Computed values

We ran DFT-PBE on La4NP3 (space group Pm-3m, no. 221) and found that its highest zone-centre vibration of the computed cell is 236.4 cm⁻¹.